1. Sc₄AlInN₆ (No. 6): r2SCAN+D3(BJ)-ATM (remark: doubtful: it includes the strain energy of another functional's geometry) enthalpy of mixing ΔH_mix from the P21/m end members Sc₂InN₃ and Sc₂AlN₃ 28.38 meV/atom